Within HSE06@PBE, the (11-20) surface of wurtzite CdSe (space group P63mc) (4.3 Å film) is found to have a calculated minimum direct band gap of 2.950 eV. Experiment gives bulk CdSe (P63mc) a band gap of 1.8 eV (295 K).